Calculated properties

With HSE06, we obtain for a vanadium-on-germanium substitution in rutile GeO2 (charge 0, spin 1/2, about D2h symmetry, nucleus: Ge with 6 O at 1.87 to 1.91 Å, 3.44 Å from the atom with the most spin, mean of 4 alike) (remark: the isotropic part lacks core polarization) a ⁷³Ge isotropic HF parameter a of -0.74 MHz and a uniaxial part (A∥ − A_iso)/2 of the Ge-73 hyperfine tensor of -0.06 MHz.
With DD-PBE0 on HSE06 geometries, we obtain for a substitutional platinum atom (Pt_Ge) in diamond-cubic Ge (at the measured lattice, charge -1, spin 1/2, about Cs symmetry, nucleus: Ge with 4 Ge at 2.45 to 2.49 Å, 3.85 Å from the atom with the most spin, mean of 2 alike) (remark: sensitive to the k-mesh; rough, as it's sensitive to the k-mesh; the isotropic part lacks core polarization) a ⁷³Ge isotropic HF parameter a of -11.2 MHz and a uniaxial part (A∥ − A_iso)/2 of the Ge-73 hyperfine tensor of -0.98 MHz.
Calculations on a silver-on-silicon substitution (Ag_Si) in zinc-blende SiGe (an ordered alloy, charge -1, spin 1, about C3v symmetry, nucleus: Ge with 3 Si at 2.36 to 2.39 Å and 1 Ag at 2.50 Å, 2.5 Å from the atom with the most spin, mean of 3 alike) with HSE06 (remark: the ground state is unsure; the isotropic part lacks core polarization) yield a ⁷³Ge isotropic HF parameter a of -33.6 MHz and a uniaxial part (A∥ − A_iso)/2 of the Ge-73 hyperfine tensor of -7.19 MHz.